cubic VC
functional: AM05
electronic DOS in a window of about ±0.2 eV centered on the Fermi energy: 0.534 states/eV per atom
mean Fermi speed: 4.882 10⁵ m/s
G_VRH: 230.9 GPa
isotropic Young's modulus in the Voigt–Reuss–Hill (VRH) scheme: 562.0 GPa
C11: 716.8 GPa
C12: 138.4 GPa
lab value: shear modulus = 157 GPa (298 K), Young's modulus = 420 GPa

BiSbTe4 (space group P-6m2)
functional: r2SCAN
electronic DOS in a window of about ±0.2 eV centered on the Fermi energy: 0.660 states/eV per atom